Computed values

Sr2NiPd4Ge3 (P-4m2) by DFT-r2SCAN → electrons per atom (filled shells, Ge 4p) 3.1, band centre from the Fermi level (filled shells, Ge 4p) -3.06 eV
Ag2BaCa2Sn2 (R-3m) by DFT-r2SCAN → electrons per atom (filled shells, Ba 5p) 6.0, band centre from the Fermi level (filled shells, Ba 5p) -14.19 eV, electrons per atom (filled shells, Ag 4d) 9.9, band centre from the Fermi level (filled shells, Ag 4d) -4.88 eV, electrons per atom (filled shells, Sn 5s) 1.6, band centre from the Fermi level (filled shells, Sn 5s) -7.29 eV